Simulation summary

We ran rev-vdW-DF2 on atomic C adsorbed on Ru(10-11) and found that its shortest bond from adsorbate C to surface Ru is 2.01 Å.